DFT results

According to HSE06 on r2SCAN geometries, a Zn atom (bonded to 5 O; 3.87 Å from the defect) at an O vacancy holding one H (charge -1; as H on metal; the missing O was bonded to 1 In and 2 Ga; nearest metals In at 1.7 Å, Ga at 1.9 Å, Ga at 1.9 Å, Ga at 3.2 Å and Ga at 3.6 Å) in amorphous In-Ga-Zn-O (In:Ga:Zn = 1:4:1) (remark: such values missed their lab check; a learned potential made the glass; metals trap two of the electrons, and in HSE06 such forms are almost never as stable as charge +1) has a ⁶⁷Zn NMR quadrupolar coupling parameter C_Q of 18.4 MHz.
According to r2SCAN meta-GGA, a Zn atom (bonded to 4 O; 3.47 Å from the defect) at an O vacancy holding one H (charge -1; as H on metal; the missing O was bonded to 1 Ga and 3 Zn; nearest metals Ga at 1.8 Å, Zn at 2.1 Å, Zn at 2.2 Å, Zn at 2.8 Å and Zn at 3.2 Å) in amorphous ternary oxide containing gallium and zinc in a mole ratio of 1 to 2 (remark: such values missed their lab check; a learned potential made the glass; metals trap two of the electrons, and in HSE06 such forms are almost never as stable as charge +1) has a ⁶⁷Zn NMR quadrupolar coupling parameter C_Q of 33.8 MHz and an asymmetry η_Q of the quadrupole coupling tensor of 0.73.
According to LAK on r2SCAN geometries, a Zn atom (bonded to 3 O; to 4 O without the defect; 2.00 Å from the defect) at an O vacancy holding one H (charge -1; as H on metal; the missing O was bonded to 2 In and 2 Zn; nearest metals Zn at 2.0 Å, In at 2.0 Å, Zn at 2.2 Å, In at 2.4 Å and Zn at 3.1 Å) in amorphous In-Ga-Zn-O (In:Ga:Zn = 5:1:6) (remark: such values missed their lab check; a learned potential made the glass; it may ionize in a larger cell; metals trap two of the electrons, and in HSE06 such forms are almost never as stable as charge +1) has a ⁶⁷Zn NMR quadrupolar coupling parameter C_Q of -15.0 MHz.
At the HSE06 on r2SCAN geometries level, a Zn atom (bonded to 5 O; 3.68 Å from the defect) at interstitial H (charge -1; as a hydroxyl; nearest metals Ga at 2.5 Å, In at 2.7 Å, In at 2.9 Å, In at 2.9 Å and In at 3.0 Å) in amorphous In-Ga-Zn oxide (In:Ga:Zn = 3:2:1) (remark: such values missed their lab check; a learned potential made the glass; it may ionize in a larger cell; metals trap two of the electrons, and in HSE06 such forms are almost never as stable as charge +1; includes a lasting rearrangement of the glass; the sign means little, as η is near 1) shows a ⁶⁷Zn NMR quadrupolar coupling parameter C_Q of -10.3 MHz.
At the r2SCAN meta-GGA level, a Zn atom (bonded to 4 O; 3.70 Å from the defect) at an O vacancy (charge 0; the missing O was bonded to 1 In and 3 Zn; nearest metals Zn at 1.8 Å, Zn at 1.9 Å, In at 2.2 Å, Zn at 2.8 Å and Zn at 3.4 Å) in amorphous In-Zn oxide (In:Zn = 1:3) (remark: such values missed their lab check; a learned potential made the glass) shows a ⁶⁷Zn NMR quadrupolar coupling parameter C_Q of 22.4 MHz and an asymmetry η_Q of the quadrupole coupling tensor of 0.41.
According to HSE06 on r2SCAN geometries, a Zn atom (bonded to 4 O; 3.24 Å from the defect) at interstitial H (charge +1; as a hydroxyl; nearest metals Zn at 2.4 Å, Zn at 2.6 Å, Zn at 3.1 Å, Ga at 3.1 Å and Zn at 3.1 Å) in amorphous ternary oxide containing gallium and zinc in a mole ratio of 1 to 5 (remark: such values missed their lab check; a learned potential made the glass) has a ⁶⁷Zn NMR quadrupolar coupling parameter C_Q of 9.2 MHz.
According to r2SCAN meta-GGA, a Zn atom (bonded to 4 O; to 5 O without the defect; 3.80 Å from the defect) at interstitial H (charge -1; as a hydroxyl; nearest metals Zn at 2.4 Å, Zn at 2.4 Å, In at 2.6 Å, In at 2.7 Å and Zn at 2.7 Å) in amorphous In-Zn oxide (In:Zn = 1:2) (remark: such values missed their lab check; a learned potential made the glass; it may ionize in a larger cell; metals trap two of the electrons, and in HSE06 such forms are almost never as stable as charge +1; includes a lasting rearrangement of the glass) has a ⁶⁷Zn NMR quadrupolar coupling parameter C_Q of 23.6 MHz and an asymmetry η_Q of the quadrupole coupling tensor of 0.69.
At the LAK on r2SCAN geometries level, a Zn atom (bonded to 4 O; 3.28 Å from the defect) at an O vacancy holding one H (charge +1; as H on metal; the missing O was bonded to 1 Ga and 3 Zn; nearest metals Ga at 1.9 Å, Zn at 2.1 Å, Zn at 2.7 Å, Ga at 2.8 Å and Zn at 3.1 Å) in amorphous ternary oxide containing gallium and zinc in a mole ratio of 1 to 1 (remark: such values missed their lab check; a learned potential made the glass) shows a ⁶⁷Zn NMR quadrupolar coupling parameter C_Q of -16.4 MHz.
At the HSE06 on r2SCAN geometries level, a Zn atom (bonded to 4 O at 1.92 to 2.07 Å) (the lower in coupling of 2 such) in amorphous ternary oxide containing indium and zinc in a mole ratio of 1 to 5 (defect-free quenched configuration #6) (remark: such values missed their lab check; a learned potential made the glass) shows a ⁶⁷Zn NMR quadrupolar coupling parameter C_Q of 16.6 MHz.
According to r2SCAN meta-GGA, a Zn atom (bonded to 5 O at 1.95 to 2.14 Å) in amorphous ternary oxide containing gallium and zinc in a mole ratio of 2 to 1 (defect-free quenched configuration #6) (remark: such values missed their lab check; a learned potential made the glass) has a ⁶⁷Zn NMR quadrupolar coupling parameter C_Q of 22.2 MHz and an asymmetry η_Q of the quadrupole coupling tensor of 0.44.
According to LAK on r2SCAN geometries, a Zn atom (bonded to 4 O; 3.26 Å from the defect) at an O vacancy holding two H (charge 0; as two H on metals; the missing O was bonded to 3 In and 1 Zn; nearest metals Zn at 1.9 Å, In at 2.1 Å, In at 2.2 Å, In at 2.8 Å and In at 3.0 Å) in amorphous ternary oxide containing indium and zinc in a mole ratio of 1 to 1 (remark: such values missed their lab check; a learned potential made the glass) has a ⁶⁷Zn NMR quadrupolar coupling parameter C_Q of 26.9 MHz.
According to r2SCAN meta-GGA, a Zn atom (bonded to 4 O; 3.46 Å from the defect) at interstitial H (charge +1; as a hydroxyl; nearest metals Zn at 2.2 Å, Zn at 2.4 Å, Zn at 2.4 Å, Zn at 2.5 Å and Zn at 3.2 Å) in amorphous In-Ga-Zn oxide (In:Ga:Zn = 2:1:3) (remark: such values missed their lab check; a learned potential made the glass; includes a lasting rearrangement of the glass) has a ⁶⁷Zn NMR quadrupolar coupling parameter C_Q of -14.2 MHz and an asymmetry η_Q of the quadrupole coupling tensor of 0.62.
According to HSE06 on r2SCAN geometries, a Zn atom (bonded to 5 O at 1.94 to 2.20 Å) in amorphous In-Ga-Zn-O (In:Ga:Zn = 1:3:2) (defect-free quenched configuration #8) (remark: such values missed their lab check; a learned potential made the glass) has a ⁶⁷Zn NMR quadrupolar coupling parameter C_Q of 13.8 MHz.
According to HSE06 on r2SCAN geometries, a Zn atom (neighbours O at 1.94, 1.96 and 1.97 Å; H at 1.64 Å; nearest metal Zn at 2.89 Å; 1.64 Å from the defect) at an O vacancy holding one H (charge -1; as H on metal; the missing O was bonded to 2 In and 2 Zn; nearest metals In at 1.6 Å, In at 2.0 Å, Zn at 2.1 Å, Zn at 3.2 Å and Zn at 3.5 Å) in amorphous In-Ga-Zn-O (In:Ga:Zn = 5:1:3) (remark: such values missed their lab check; a learned potential made the glass; metals trap two of the electrons, and in HSE06 such forms are almost never as stable as charge +1) has a ⁶⁷Zn NMR quadrupolar coupling parameter C_Q of 10.7 MHz and an asymmetry η_Q of the quadrupole coupling tensor of 0.26.
According to LAK on r2SCAN geometries, a Zn atom (bonded to 4 O; 2.74 Å from the defect) at interstitial H (charge +1; as a hydroxyl; nearest metals Ga at 2.3 Å, Zn at 2.3 Å, Zn at 2.7 Å, Ga at 2.8 Å and In at 3.0 Å) in amorphous InGaZnO4 of low density (5.53 g/cm³) (remark: such values missed their lab check; a learned potential made the glass; the sign means little, as η is near 1) has a ⁶⁷Zn NMR quadrupolar coupling parameter C_Q of -13.6 MHz.
At the LAK on r2SCAN geometries level, a Zn atom (bonded to 4 O; 2.64 Å from the defect) at an O vacancy holding two H (charge 0; as two H on metals; the missing O was bonded to 1 In and 2 Zn; nearest metals Zn at 2.0 Å, In at 2.1 Å, Zn at 2.3 Å, In at 3.4 Å and In at 3.4 Å) in amorphous In-Zn oxide (In:Zn = 2:1) (remark: such values missed their lab check; a learned potential made the glass) shows a ⁶⁷Zn NMR quadrupolar coupling parameter C_Q of 31.8 MHz.
According to LAK on r2SCAN geometries, a Zn atom (neighbours O at 2.00, 2.04 and 2.10 Å; H at 1.64 Å; nearest metal Zn at 2.62 Å; 1.64 Å from the defect) at interstitial H (charge -1; as H on metal; nearest metals Zn at 1.6 Å, Zn at 1.7 Å, Zn at 2.9 Å, Zn at 3.1 Å and Zn at 3.2 Å) in amorphous In-Ga-Zn-O (In:Ga:Zn = 1:3:6) (remark: such values missed their lab check; a learned potential made the glass; usually not the lowest form at this charge; includes a lasting rearrangement of the glass) has a ⁶⁷Zn NMR quadrupolar coupling parameter C_Q of -25.9 MHz and an asymmetry η_Q of the quadrupole coupling tensor of 0.75.
According to HSE06 on r2SCAN geometries, a Zn atom (neighbours O at 1.90, 2.01 and 2.03 Å; H at 1.57 Å; nearest metal Zn at 2.79 Å; 1.57 Å from the defect) at an O vacancy with one H 3.2 Å away (charge -1; as H on metal; the missing O was bonded to 1 In, 1 Ga and 2 Zn; the metals nearest to the vacant site are Ga at 1.5 Å, In at 1.9 Å, Zn at 2.2 Å, In at 3.0 Å and In at 3.6 Å) in amorphous In-Ga-Zn-O (In:Ga:Zn = 2:1:2) (remark: such values missed their lab check; a learned potential made the glass; metals trap two of the electrons, and in HSE06 such forms are almost never as stable as charge +1) has a ⁶⁷Zn NMR quadrupolar coupling parameter C_Q of 30.0 MHz and an asymmetry η_Q of the quadrupole coupling tensor of 0.15.
According to r2SCAN meta-GGA, a Zn atom (bonded to 4 O; 3.73 Å from the defect) at interstitial H (charge -1; as a hydroxyl; nearest metals Ga at 2.3 Å, Ga at 2.4 Å, In at 2.8 Å, In at 2.8 Å and Zn at 2.9 Å) in amorphous In-Ga-Zn-O (In:Ga:Zn = 1:1:2) (remark: such values missed their lab check; a learned potential made the glass; it may ionize in a larger cell; metals trap two of the electrons, and in HSE06 such forms are almost never as stable as charge +1; includes a lasting rearrangement of the glass) has a ⁶⁷Zn NMR quadrupolar coupling parameter C_Q of -21.5 MHz and an asymmetry η_Q of the quadrupole coupling tensor of 0.55.
According to r2SCAN meta-GGA, a Zn atom (bonded to 4 O; 3.64 Å from the defect) (the lower in coupling of 2 such) at interstitial H (charge -1; as a hydroxyl; nearest metals Ga at 2.4 Å, Ga at 2.6 Å, Ga at 2.6 Å, Zn at 2.7 Å and Zn at 2.8 Å) in amorphous In-Ga-Zn-O (In:Ga:Zn = 1:1:4) (remark: such values missed their lab check; a learned potential made the glass; it may ionize in a larger cell; metals trap two of the electrons, and in HSE06 such forms are almost never as stable as charge +1; includes a lasting rearrangement of the glass) has a ⁶⁷Zn NMR quadrupolar coupling parameter C_Q of 26.8 MHz and an asymmetry η_Q of the quadrupole coupling tensor of 0.18.
According to HSE06 on r2SCAN geometries, a Zn atom (bonded to 5 O at 1.94 to 2.18 Å) in amorphous In-Ga-Zn oxide (In:Ga:Zn = 2:3:1) (defect-free, quenched sample 4) (remark: such values missed their lab check; a learned potential made the glass; the sign means little, as η is near 1) has a ⁶⁷Zn NMR quadrupolar coupling parameter C_Q of -14.7 MHz.